DFT results

(110) Hg4Se3S surface in P-4m2 by r2SCAN+rVV10 (remark: perhaps lowered by a distortion) → surface energy γ 0.2 J/m²
(101) PrRhIn4 surface in Pmma by r2SCAN+rVV10 → electron work function 3.9 eV
Mg3Ge9B36C in R3m by PBEsol → calculated E_gap 0.9 eV
ScTi2Al5 in I4/mmm by r2SCAN → incompressibility 105 GPa
LiGeSbTe3 in Cm, NM calculation by r2SCAN → volume 29 Å3/atom
Ag8Se in Cmmm by r2SCAN+rVV10 → G 26 GPa, E-modulus 70 GPa
γ-CsPbI3 by r2SCAN+rVV10 → incompressibility 15 GPa [experimental value: bulk modulus = 27.7 GPa (orthorhombic Pnma, 298 K, synchrotron XRD)]
MgPd4 in I4/m by r2SCAN → formation energy from the elements -0.4 eV/atom
Pt2Bi3Sb in P2_1 by vdW-DF-cx → volume 25 Å3/atom
Hg2SnGeAs4 in I-4 by r2SCAN → energy width of the hyperbolic regime 0.00 eV, chroma 4, lightness index L* 68, CIE a* 4, colour coordinate b* -2, solar absorptivity of a planar surface 57 %
Ca2ZnSi3 in Fmmm by r2SCAN, from the Fermi surface → direction-averaged plasma frequency 3.62 eV
Ta5Mo3 in P4/mmm by the Boltzmann equation for a metal (on r2SCAN's electron-phonon coupling, with PBEsol's spin-orbit correction) → r2SCAN electron mean free path at 300 K, including any spin-orbit correction 7.1 nm, phonon-limited electrical resistivity at 300 K (r2SCAN, including any spin-orbit correction) 12.27 uOhm cm, 300 K resistivity of 8-nm-wide square nanowires from r2SCAN, corrected for spin-orbit interaction where applicable 17.9 uOhm cm, electron transport relaxation time τ_tr at 300 K (Drude model, r2SCAN, incl. any SOC correction) 9.6 fs, electrical resistivity anisotropy ratio (max/min) 2.04, phonon contribution to the resistivity at T = 300 K along the best-conducting axis 10.19 uOhm cm
Ba5Bi2O2 in P4/mmm by r2SCAN → high-frequency dielectric constant ε_∞ 8.31, frequency of the lowest Γ-point optical mode 40 cm⁻¹, highest phonon frequency at Γ with the non-analytical term correction 351 cm⁻¹, frequency of the softest polar mode 40 cm⁻¹, zero-frequency birefringence 2.30
(001) AgCd2AlTe4 surface in I-42m by r2SCAN → surface energy γ 0.3 J/m²
Co2Al5 in P6_3/mmc by r2SCAN → 300 K resistivity of 8-nm-wide square nanowires from r2SCAN, corrected for spin-orbit interaction where applicable 58.1 uOhm cm, electron transport relaxation time τ_tr at 300 K (Drude model, r2SCAN, incl. any SOC correction) 47.8 fs, phonon contribution to the resistivity at 77 K from Ziman's formula with the r2SCAN functional and any spin-orbit coupling (SOC) correction 1.81 uOhm cm, r²SCAN intraband plasma frequency with spin-orbit coupling correction, if any 2.26 eV, r2SCAN phonon-limited temperature coefficient of resistivity α at 300 K with any correction for spin-orbit coupling 0.403 % per K, maximum-to-minimum directional resistivity ratio from r2SCAN with any spin-orbit coupling correction 2.06
tungsten bronze NaBa2Nb5O15 in P4bm by r2SCAN → calculated E_gap 3.0 eV [experimental value: NaBa2Nb5O15 (Cmm2): band gap = 3.47 eV (single crystal, indirect, undoped polydomain crystal, grown from Na-poor composition, optical absorption)]
Zn3WN4 in Pmn21 by G₀W₀@r2SCAN (with r2SCAN's spin-orbit coupling added) → calculated minimum direct band gap (G0W0+SOC) 4.01 eV, calculated difference between the direct and fundamental band gaps (G0W0+SOC) 0.24 eV
Sc2ZrN3 in Immm by isotropic Eliashberg theory in r2SCAN → superconducting critical temperature T_c (isotropic Migdal–Eliashberg, r2SCAN) 0.2 K
HfTi2N in Cmmm by the Boltzmann equation for a metal (r2SCAN, scaled by Ziman's formula, with PBEsol's spin-orbit correction) → phonon contribution to the resistivity at 77 K from Ziman's formula with the r2SCAN functional and any spin-orbit coupling (SOC) correction 2.43 uOhm cm
Cu3BSe4 in I-42m by r2SCAN → 300 K resistivity of 8-nm-wide square nanowires from r2SCAN, corrected for spin-orbit interaction where applicable 51.6 uOhm cm, τ_Drude(300 K) 15.7 fs, phonon contribution to the resistivity at 77 K from Ziman's formula with the r2SCAN functional and any spin-orbit coupling (SOC) correction 5.37 uOhm cm, ħω_p (r²SCAN) 3.10 eV, r2SCAN phonon-limited temperature coefficient of resistivity α at 300 K with any correction for spin-orbit coupling 0.374 % per K, maximum-to-minimum directional resistivity ratio from r2SCAN with any spin-orbit coupling correction 1.31
LiScSi2O6 in C2/c by HSE06 → formation energy from the elements -3.1 eV/atom
Ta3ZnN in Cmcm by r2SCAN → volume 14 Å3/atom
ZnAlAsS in R3m, gap: HSE06, wavelength: 589, thickness: 500 by r2SCAN+rVV10 with independent particles and HSE06's gap, at long wavelengths → n(0) (IPA) 2.559, Δn(ω→0) in the IPA 0.005
Cu2BeGeS4 in I-4, temperature: 600, bands: hse06, carriers: electrons, doping: 19 by AMSET without the carriers' screening of phonons (r2SCAN's bands fitted to HSE06's, with spin-orbit coupling) → S (AMSET, n_e = 10¹⁹ cm⁻³, T = 600 K) -351 μV K⁻¹, AMSET power factor at 600 K and optimal electron doping 11.0 μW/(cm K²), AMSET-calculated best-axis power factor (PF) at 600 K, maximized over electron concentration 12.7 μW/(cm K²), n-type power factor anisotropy at 600 K (AMSET, best-axis peak over worst-axis value at the same doping) 1.7, peak n-type ZT at 600 K with an assumed lattice thermal conductivity 0.52
Ga2Sb2C4N2H16Se7 in C2/c by r2SCAN+rVV10 → ρ_calc 3.52 g cm⁻³, energy above the convex hull of competing phases 19 meV/atom, E_coh 3.60 eV/atom
Nd2CoN3 in Immm by r2SCAN → G 103 GPa, E-modulus 257 GPa
Ga4GeSb2Se in I-4 by r2SCAN → calculated Kane energy at the minimum direct band gap 9.11 eV
Sc4C2As in Cmcm by r2SCAN → ρ_calc 4.10 g cm⁻³, energy above the convex hull of competing phases -32 meV/atom, E_coh 5.83 eV/atom, DOS at E_F 0.17 per eV per atom
Cu2MgSiO5 in C2/m, temperature: 300 by r2SCAN+U → r2SCAN+U BTE 4ph share of heat-carrying phonon scattering at T = 300 K 9.3 %, mean free path at which the normalized cumulative κ_ph reaches 0.5 at 300 K in r²SCAN+U BTE calculations 56.3 nm
Ba5Ga6O14 in Cmc2_1 by r2SCAN+rVV10 → ρ_calc 5.53 g cm⁻³, energy above the convex hull of competing phases 36 meV/atom, E_coh 5.32 eV/atom
Ti4ZnN2 in Cmcm by Meep, on r2SCAN → wire-grid polarizer extinction ratio at 193 nm 23.0 dB, wire-grid polarizer transmittance at 193 nm 28 %
Zr10Ga3Bi3 in P-62m by the Boltzmann equation for a metal (on r2SCAN's electron-phonon coupling, with PBEsol's spin-orbit correction) → r2SCAN electron mean free path at 300 K, including any spin-orbit correction 3.8 nm, phonon-limited electrical resistivity at 300 K (r2SCAN, including any spin-orbit correction) 80.23 uOhm cm, 300 K resistivity of 8-nm-wide square nanowires from r2SCAN, corrected for spin-orbit interaction where applicable 65.3 uOhm cm, τ_Drude(300 K) 10.6 fs, maximum-to-minimum directional resistivity ratio from r2SCAN with any spin-orbit coupling correction 2.06, phonon-limited resistivity at 300 K along the most conductive direction (r2SCAN, with any spin-orbit correction) 52.73 uOhm cm